an O vacancy near the interface of amorphous SiO2 on amorphous InGaZnO4, 0.8 Å into the amorphous InGaZnO4 from interface 1, total charge 0, reaction: among the atoms of the O vacancy + H2, a step that breaks Ga-H, In-O, In-O, In-Si and O-H and forms Ga-H, In-O, In-O and Si-H
functional: r²SCAN+rVV10
remark: one path at one site in one model; not checked against measurements
initial-state energy relative to the isolated neutral site and gas-phase H2: -0.55 eV
formation energy of the final state from the neutral site and gas-phase H2: -0.81 eV

a-HfO2/a-SiO2 interface with a nearby oxygen vacancy, 5.4 Å into the amorphous SiO2 from interface 1, total charge 0, reaction: Si-Si + H2 → Si-H + H-Si
functional: r²SCAN
remark: one path at one site in one model; not checked against measurements
initial-state energy relative to the isolated neutral site and gas-phase H2: -0.04 eV
apparent activation energy relative to the separated neutral site and gas-phase H2: 3.26 eV